Simulation summary

## SiGe [Imm2], -1% biaxial strain in the (001) plane
SevenNet-0 (machine-learned potential) results
energy relative to the unstrained cell: 1.754 meV/atom
mean in-plane stress, positive in tension: -1.276 GPa

## tetragonal BaBiO<sub>2</sub>Br [I4mm], +2% [110] uniaxial strain
DFT (PBEsol) results
mean transverse strain: -0.461 %